| crystal | symmetry | system | method | remark | result |
|---|---|---|---|---|---|
| IrRu | P-3m1 | under biaxial strain of -3% in the (0001) plane | rev-vdW-DF2 | - | mean Fermi speed 5.342 10⁵ m/s |
| AlNb2W12 | I4/m | +4.5% shear, axes [110] and [001] | TASK | - | density of states within about 0.4 eV of the Fermi energy 0.518 states/eV per atom |
| Mo3Se6Te2Ti | Imm2 | - | rev-vdW-DF2 | - | mean atomic volume 22 Å³ per atom |
| Hf5Pt3 | P4/mmm | - | PET-OMat-S (machine-learned potential) | - | isotropic shear modulus μ (Hill approximation) 43.80 GPa; Young's modulus E in the Hill approximation 119.9 GPa; C11 220.4 GPa; C12 117.1 GPa; C13 133.1 GPa; C33 172.1 GPa |
| Al4GaN2P3 | R3m | under biaxial strain of -0.8% in the (10-10) plane | BEEF-vdW | - | ΔE vs. the undeformed cell 1.347 meV atom⁻¹; mean in-plane stress (negative in compression) -1.619 GPa |
| CuZn5 | P4/mmm | - | MACE-MPA-0 (machine-learned potential) | without LO-TO splitting | highest optical phonon frequency at Γ 164 cm^-1 |
| CdLi2Se4Si | Pmn21 | - | GW (G₀W₀@HSE06) | - | lowest photon energy hν with α ≥ 10 μm⁻¹ 4.592 eV; R(589 nm) 14.56 %; refractive index at 589 nm 2.234; 589 nm extinction coefficient 0.000; refractive index at 193 nm 2.719; 193 nm extinction coefficient 1.224 |
| IrMn | P4/mmm | +1.5% biaxial (001) strain at constant perpendicular cell length | PBEsol | - | net magnetic moment μ 0.0 μB/atom |
| S2Sb2Se | Immm | - | r2SCAN | - | formation energy per atom -0.2 eV per atom |
| MnP-type ZrTe | Pnma | +4.5% shear strain between [010] and [001] | LDA | - | density of states within about 0.2 eV of the Fermi energy 0.445 states/eV per atom |
| MgCdHgTe3 | C2221 | - | PET-MAD-S 1.6+D3(BJ) (machine-learned potential) | - | incompressibility 40 GPa |
| HfMnC | P-62m | -0.8% biaxial strain in the (0001) plane | revTPSS | - | density of states within about 0.2 eV of the Fermi energy 0.505 states/eV per atom |